{"formula": "an O vacancy with added H near the interface of amorphous SiO2 on amorphous InGaZnO4", "case": "1.6 Å into the amorphous SiO2 from interface 1", "xc": "HSE06", "remark": "one site in one model; the passivant doesn't stay bonded at the defect; an unsure charge correction; not checked against measurements", "E_bind (> 0 if bound) relative to interstitial H 4.1 Å into amorphous SiO₂, E_F at VBM (a-InGaZnO₄) [eV]": 0.12, "H dissociation energy to interstitial H 4.1 Å into a-SiO₂, E_F at mid-gap of a-InGaZnO₄ [eV]": 0.12, "H binding energy relative to interstitial H 4.1 Å into a-SiO₂, positive if bound, E_F at the CBM of a-InGaZnO₄ [eV]": 0.12}